| compound | system | functional | closest bonding distance of adsorbate H to surface Ru [angstrom] |
|---|---|---|---|
| SiMe4 adsorbed on Ru(0001), with a quarter layer of O in hcp hollows (2×2) | coverage 0.99 per nm², intact | rev-vdW-DF2 | 2.02 |